Calculated properties

Cu(hfac)(cod) adsorbed on Al/Cu-terminated η2-CuAl(001) (axes b < c < a), cod: 1,5-cyclooctadiene, hfac: hexafluoroacetylacetonate by detailed balance with unit sticking on rev-vdW-DF2 (remark: this method missed its lab check on binding energies; an adsorbed state has a lower form, perhaps behind a barrier; some starts fell apart, so it may be short-lived) -> log10(k_des/s⁻¹) at 200 °C -14.7, log10(k_des/s⁻¹) at 300 °C -8.7, log10(k_des/s⁻¹) at 400 °C -4.5
Al(EtCp) adsorbed on Al/Ru-terminated RuAl(110) by detailed balance with unit sticking on r2SCAN+rVV10//rev-vdW-DF2 (remark: the same calculation in rev-vdW-DF2 missed its lab check on binding energies; the slab's lower magnetic state isn't used) -> log10(k_des/s⁻¹) at 200 °C -21.3, log10(k_des/s⁻¹) at 300 °C -14.4, log10(k_des/s⁻¹) at 400 °C -9.7
CH3CHCHN(CH3)CH3* on Al-terminated Ni2Al3(10-11) by detailed balance with unit sticking on optB88-vdW//rev-vdW-DF2 (remark: the same calculation in rev-vdW-DF2 missed its lab check on binding energies) -> log10(k_des/s⁻¹) at 200 °C -4.5, log10(k_des/s⁻¹) at 300 °C -0.3, log10(k_des/s⁻¹) at 400 °C 2.6
cyclo[C(CH2CH3)CH2CH2CH2CH](ads) on CoSi2(110), Co/Si-terminated by detailed balance with unit sticking on rev-vdW-DF2 (remark: this method missed its lab check on binding energies) -> log10(k_des/s⁻¹) at 200 °C 6.4, log10(k_des/s⁻¹) at 300 °C 8.5, log10(k_des/s⁻¹) at 400 °C 9.9
CH3I* on Si-terminated Mo5Si3(110) by detailed balance with unit sticking on rev-vdW-DF2 (remark: this method missed its lab check on binding energies) -> log10(k_des/s⁻¹) at 200 °C 6.4, log10(k_des/s⁻¹) at 300 °C 7.9, log10(k_des/s⁻¹) at 400 °C 8.9